First-principles data

## Zr3Rh4 (space group No. 148)
r2SCAN meta-GGA results
superconducting gap: 0.49 meV
gap spread: 48 %
London penetration depth: 100 nm
coherence length: 61 nm
Sommerfeld coefficient with phonon enhancement: 19 mJ/(K² mol of formula units)
states of both spins at Fermi level: 0.63 per eV per atom

## Y2Ga6Al (space group No. 164)
r2SCAN meta-GGA results
superconducting gap: 0.059 meV
London penetration depth: 50 nm
coherence length: 1900 nm
Sommerfeld coefficient with phonon enhancement: 8.2 mJ/(K² mol of formula units)
states of both spins at Fermi level: 0.27 per eV per atom
plasma energy: 4.7 eV

## Ni2ZrSb (space group No. 194)
r2SCAN meta-GGA results
superconducting gap: 0.20 meV
gap spread: 70 %
London penetration depth: 77 nm
coherence length: 190 nm
Sommerfeld coefficient with phonon enhancement: 11 mJ/(K² mol of formula units)
states of both spins at Fermi level: 0.77 per eV per atom

## YPd2Sn (space group No. 225)
PBEsol with spin–orbit coupling results
superconducting gap: 0.97 meV
gap spread: 54 %
London penetration depth: 71 nm
coherence length: 47 nm
Sommerfeld coefficient with phonon enhancement: 11 mJ/(K² mol of formula units)
states of both spins at Fermi level: 0.48 per eV per atom

## Sc4SbTe3 (space group I4/mmm)
r2SCAN meta-GGA results
superconducting gap: 0.038 meV
London penetration depth: 58 nm
coherence length: 2100 nm
Sommerfeld coefficient with phonon enhancement: 15 mJ/(K² mol of formula units)
states of both spins at Fermi level: 0.56 per eV per atom
plasma energy: 4.0 eV

## Hf2Al (space group No. 140)
r2SCAN meta-GGA results
superconducting gap: 0.21 meV
gap spread: 56 %
London penetration depth: 66 nm
coherence length: 220 nm
Sommerfeld coefficient with phonon enhancement: 10 mJ/(K² mol of formula units)
states of both spins at Fermi level: 0.92 per eV per atom

## GeSbTe3 (space group No. 160)
r2SCAN meta-GGA results
superconducting gap: 0.11 meV
London penetration depth: 68 nm
coherence length: 680 nm
Sommerfeld coefficient with phonon enhancement: 8.7 mJ/(K² mol of formula units)
states of both spins at Fermi level: 0.48 per eV per atom
plasma energy: 3.6 eV

## Pt2Sn3 (space group No. 194)
PBEsol with spin–orbit coupling results
superconducting gap: 0.023 meV
London penetration depth: 46 nm
coherence length: 5300 nm
Sommerfeld coefficient with phonon enhancement: 5.3 mJ/(K² mol of formula units)
states of both spins at Fermi level: 0.32 per eV per atom
plasma energy: 5.1 eV